Computed values

## monoclinic gallium oxide, Mg_Ga, charge 0, spin 1/2, on the Ga site with 6 O at a mean 2.00 Å, about C1 symmetry, nucleus: Ga with 4 O at 1.81 to 1.86 Å, 3.29 Å from the atom with the most spin
r2SCAN on HSE06 geometries results
⁶⁹Ga quadrupolar coupling constant C_Q: 17.5 MHz
Voronoi atomic spin population ρ: -0.002 electrons